Al3 C2 N1 Ti6 [Cm]
functional: MACE-MPA-0 (machine-learned potential)
shear sound speed (polycrystalline): 4.702 km s⁻¹
θ<sub>D</sub> from elastic constants: 649.4 K